First-principles data

Formula & Case & Theory & Remark & ¹¹⁵In Fermi contact hyperfine coupling [MHz] & ¹¹⁵In hyperfine interaction along the principal axis of weakest coupling [MHz] & Middle eigenvalue of the In-115 hyperfine matrix (ordered by magnitude) [MHz] & ¹¹⁵In hyperfine coupling tensor principal component (largest in magnitude) [MHz] \\
\hline
a-InGaZnO$_4$ (cooling rate 270 K/ps) & In atom (neighbours O at 2.09, 2.11, 2.18, 2.20 and 2.31 Å; nearest metal Ga at 2.86 Å; 2.78 Å from the defect) at an O vacancy (charge +1; the missing O was bonded to 2 In, 1 Ga and 1 Zn; nearest metals In at 1.9 Å, Zn at 2.3 Å, In at 2.8 Å, Ga at 3.3 Å and Ga at 3.4 Å) & LAK on r2SCAN geometries & not checked against measurements; a learned potential made the glass; it may ionize in a larger cell; the isotropic part lacks core polarization; this form is never the stable one in HSE06 & 114 & 113 & 114 & 116 \\